rhombohedral FeIr4 in R-3m
functional: SevenNet-l3i5 (machine-learned potential)
shear modulus (VRH average): 102.1 GPa
Hill-averaged Young's modulus: 271.8 GPa
stiffness matrix element C11: 488.9 GPa
stiffness matrix element C12: 219.9 GPa
stiffness matrix element C13: 148.9 GPa
stiffness matrix element C33: 427.5 GPa

Ga4TeSeS2 in Cm
functional: HSE06+D3
density ρ: 4.493 g/cc
avg. NN distance r_NN: 2.395 Å
unit-cell edge length a: 16.70 Å
cell parameter along the b axis: 3.770 Å
length of lattice vector c: 6.487 Å
β (conventional cell): 95.82 degrees